Crystal; Space group; System; Theory; Remark; Result
gaseous Al(NEtMe)3; -; name: tris(ethylmethylamido)aluminium; ωB97M-V without VV10//ωB97X-D3(BJ); not checked against measurements; mean static electronic polarizability volume α′ 24.5 Å^3
Ba1 Cd2; Imma, no. 74; crystal structure from r²SCAN, cell edges a, b, c in order of increasing length; LAK; -; "ρλ along the a axis at constant λ 25.2 ×10⁻¹⁶ Ω m²; resistivity–mean free path product for transport along b, constant-λ approximation 31.0 ×10⁻¹⁶ Ω m²; ρ₀λ product along c (constant mean free path approximation) 32.0 ×10⁻¹⁶ Ω m²; ρ×λ figure of merit (constant mean free path, from the isotropic average of the conductivity tensor) 29.1 ×10⁻¹⁶ Ω m²"
product complex of the gas-phase ligand exchange Rh(acac)3 + BH3 → RhH(acac)2 + BH2OC(CH3)(CHC(CH3)(O)); -; "singlet; acac: acetylacetonate"; ωB97X-D3(BJ); -; "r(Rh–O) of the scissile bond 4.35 Å; MBO(Rh–O) for the bond broken during the reaction 0.00; r(B–H) of the scissile bond 4.15 Å; MBO(B–H) for the bond broken during the reaction 0.00; rhodium–hydrogen distance for the bond that the reaction forms 1.48 Å; Mayer bond order for the rhodium–hydrogen bond established in the course of the reaction 0.97"
ZrCl4 bound to hydroxylated α-Al2O3(0001), areal density of bridging OH 15.3/nm²; -; non-dissociative adsorption, θ = 0.73 nm⁻²; r2SCAN+rVV10; -; "net atoms-in-molecules (Bader) charge on the adsorbate -0.16 e; adsorption-induced vacuum level shift 1.98 eV"
Fe2(CO)6(S2) in the solid state; -; 2 formula units per primitive cell of the P-1 molecular crystal; PBE0-D4//rev-vdW-DF2; the same calculation in rev-vdW-DF2 missed its lab check on differences between like compounds; "static sublimation energy without vibrational contributions 88.6 kJ/mol; ΔH_subl at T = 298 K 83.8 kJ/mol; DFT-D4 dispersion term in the electronic sublimation energy 99.3 kJ/mol"
β polymorph of Ga2O3 (C2/m) with 9.5×10²⁰ germanium atoms per cm³ in place of 2.5% of its gallium atoms; -; periodic array of neutral dopants, site beside 4 O, at the undoped r2SCAN lattice, a competing form, moved to the site beside 6 O, site symmetry m; DFT (r2SCAN); not checked against measurements; "energy relative to the preferred form with site symmetry m 0.10 eV; mean nearest-neighbour distance of germanium 1.928 Å; smallest first-neighbour distance around germanium 1.882 Å; maximum nearest-neighbor (NN) distance d_max of Ge 1.989 Å; displacement of the Ge atom from its ideal lattice site 0.02 Å"
H interstitial in amorphous In-Ga-Zn-O (In:Ga:Zn = 1:4:1); -; avg. over sites; HSE06 + transition-state theory with r2SCAN prefactors; "a learned potential made the glass; not checked against measurements; in r2SCAN it would probably ionise first at some sites; a larger cell would probably lower r2SCAN's barrier at some sites"; "log10 hopping rate [s⁻¹], metal-bound H to OH, lowest-E_a hop, charge state -1, 100 °C -2.1; log10 hopping rate [s⁻¹], metal-bound H to OH, lowest-E_a hop, charge state -1, 250 °C 2.4; log10 hopping rate [s⁻¹], metal-bound H to OH, lowest-E_a hop, charge state -1, 400 °C 4.8"
gas-phase dissociation BMe(NMe3) → B(NMe3) + CH3; -; -; ωB97M-V//ωB97X-D3(BJ); not checked against measurements; BDE at 0 K 3.65 eV
vitreous LaAlO3; -; reaction La-O + H2O → La-OH + H-O of one molecule with one La-O bond, at one 2.48 Å bond picked as typical, with the attacked La bonded to 8 O, and the leaving O to 4 La at angles of 94°, 98° and 147° to the bond, before the molecule comes; r2SCAN+rVV10; a learned potential made the glass; "Bader charge on La at the site of attack 2.15 e; partial charge (Bader) on the leaving O -1.36 e"
gas-phase dissociative ionization e⁻ + TiCl4(NMe3) → TiCl4 + NMe3⁺ + 2 e⁻; -; -; B2GP-PLYP-D3(BJ)//ωB97X-D3(BJ); not checked against measurements; 0 K thermochemical threshold energy 8.50 eV
the sublimation 1/2 Zr2(C8H14NO2)2(OiPr)6(s) → ZrC17H35NO5(g) (C8H14NO2 has SMILES COCCN=C(C)C=C(C)[O-]); -; molecular crystal, space group P-1, 1 formula unit per primitive cell; r2SCAN-D4//rev-vdW-DF2; the same calculation in rev-vdW-DF2 missed its lab check on differences between like compounds; "static sublimation energy without vibrational contributions 153.9 kJ/mol; ΔH_subl at 298 K (est., static energy less 2RT) 148.9 kJ/mol"
AlN(0001), with NH2 on three in four of the top Al atoms and NH3 on the rest, after adsorbing 6.0 HF per nm²; -; removal of one surface atom as NH3(g), 1.00 nm² cell; r2SCAN+rVV10; "not checked against measurements; an upper bound; the polar slab has an unscreened field"; lowest-energy removal cost among the sites examined, any ligands taken off the surface 0.54 eV
aqueous SiH(GeH3)2-GeH3 + HF reaction (Si–Ge cleavage, SiGe cluster model); -; associative attack at 1 molar etchant, with 3 more water molecules included explicitly; ωB97M-V/SMD//B3LYP-D4; this method missed its lab check; "ΔE_el(separated reactants → reactant complex) -23.4 kJ/mol; TS1 electronic energy relative to infinitely separated reactants (Si-F bond forming, 2 H transfers) 31.4 kJ/mol; electronic energy change from the separated reactants to the first intermediate (adduct) 29.6 kJ/mol; electronic energy of the second transition state (Si–Ge bond breaking with hydrogen transfer) with respect to the isolated reactants 58.7 kJ/mol; E_el(INT2, bond cleaved, new group on the center) − E_el(separated reactants) 52.2 kJ/mol; E_elec(TS3, H transfer) − ΣE_elec(isolated reactants) 54.6 kJ/mol"
gaseous PbCl2; -; name: lead dichloride; ωB97M-V//ωB97X-D3(BJ); -; "energy change on structural relaxation of the cation after vertical ionization -0.51 eV; E(anion, optimized) − E(anion, neutral geometry) -0.22 eV"
amorphous Ga-Zn-O with Ga:Zn = 2:1; -; "O atom (bonded to 2 Ga and 1 Zn; 2.90 Å from the defect) at an O vacancy (charge 0; the missing O was bonded to 3 Ga; nearest metals Ga at 1.4 Å, Ga at 1.6 Å, Ga at 2.3 Å, Zn at 3.2 Å and Ga at 3.3 Å)"; DFT (r2SCAN); "not checked against measurements; a learned potential made the glass; with the core hole its sign may differ"; "O 1s BE shift (initial state only) vs. mean O BE of the defect-free film 0.01 eV; initial-state O 1s core-level shift (CLS) from the same atom's binding energy in the pristine structure 0.01 eV"
amorphous InGaZnO4 cooled from the melt at 3 K/ps; -; "In atom (bonded to 6 O; to 5 O without the defect; 3.24 Å from the defect) at interstitial H (charge -1; as H on metal; nearest metals Ga at 1.7 Å, Zn at 1.8 Å, Ga at 2.5 Å, In at 2.9 Å and In at 3.2 Å)"; DFT (r2SCAN); "such values missed their lab check, which had only other elements; a learned potential made the glass; usually not the lowest form at this charge"; "¹¹⁵In NQCC (C_Q) 249 MHz; EFG asymmetry parameter η 0.66"